Task: estimate the ωB97M-V//ωB97X-D3(BJ) result for the gas-phase dissociation Zr(OEt)3⁻ → Zr(OEt)2 + OEt⁻ (remark: not checked against measurements; a ground state's spin is unsure; spin-contaminated).
Answer: reaction energy for dissociation at 0 K 3.79 eV